DFT results

## CuAu3(111) (Pm-3m) on a zirconium dichloride (0001) (R3m) substrate
r2SCAN+rVV10 results
shortest distance across the interface: 3.24 Å
interface dipole potential: 0.875 eV

## Fm-3m Cu(111) on I-42m Zr3GeO8(103), fit 2
r2SCAN+rVV10 results
shortest distance across the interface: 2.05 Å
interface dipole potential: -0.522 eV

## titanium digermanide (111) (Fddd) on a calcium uranate (01-12) (R-3m) substrate
r2SCAN+rVV10 results
shortest distance across the interface: 1.82 Å
interface dipole potential: -0.114 eV

## tantalum hemicarbide (0001) (P-3m1) on a copper zinc germanium selenide (101) (I-42m) substrate
r2SCAN+rVV10 results
shortest distance across the interface: 2.56 Å
interface dipole potential: 0.348 eV

## Fm-3m TaC(100) on P63/mmc K3Bi(0001)
r2SCAN+rVV10 results
shortest distance across the interface: 2.86 Å
interface dipole potential: 1.61 eV

## copper(II) sulfide (0001) (P63/mmc) on a gallium selenide (0001) (P-6m2) substrate
r2SCAN+rVV10 results
shortest distance across the interface: 2.48 Å

## zirconium disilicide (001) (Cmcm) on a SrMg2Bi2(10-11) (P-3m1) substrate
r2SCAN+rVV10 results
shortest distance across the interface: 2.73 Å
interface dipole potential: 0.864 eV

## Pm-3m NiAl(110) on Pnma Ca3AsN(100)
r2SCAN+rVV10 results
shortest distance across the interface: 1.92 Å
interface dipole potential: 2.91 eV

## titanium trialuminide (112) (I4/mmm) on a calcium metaantimonate (10-11) (P-31m) substrate, lattice match 4
r2SCAN+rVV10 results
shortest distance across the interface: 1.87 Å
interface dipole potential: -0.0772 eV

## cobalt(0001) (P63/mmc) on a MgPSe3(0001) (R-3) substrate
r2SCAN+rVV10 results
shortest distance across the interface: 2.27 Å
interface dipole potential: 0.0208 eV

## hafnium oxide (001) (Pbca) on a silica(001) (P41212) substrate
r2SCAN+rVV10 results
shortest distance across the interface: 1.68 Å
interface dipole potential: -2.55 eV

## tantalum nitride (10-10) (P-6m2) on a scandium(III) sulfide (001) (Fddd) substrate
r2SCAN+rVV10 results
shortest distance across the interface: 2.36 Å
interface dipole potential: 0.654 eV

## Zr2N2S(0001) (P63/mmc) on a silica(101) (P41212) substrate
r2SCAN+rVV10 results
shortest distance across the interface: 1.71 Å
interface dipole potential: -2.78 eV

## P6/mmm YSi2(10-10) on Cmcm Sr3Sn2O7(100)
r2SCAN+rVV10 results
shortest distance across the interface: 1.83 Å
interface dipole potential: 3.50 eV

## LuMg(100) (Pm-3m) on an InGaN2(010) (Pmc21) [wurtzite (10-10)] substrate
r2SCAN+rVV10 results
shortest distance across the interface: 2.24 Å
interface dipole potential: -0.589 eV

## Sr2Nb5O9(001) (P4/mmm) on a KAs(001) (P212121) substrate
r2SCAN+rVV10 results
shortest distance across the interface: 2.61 Å
interface dipole potential: 1.26 eV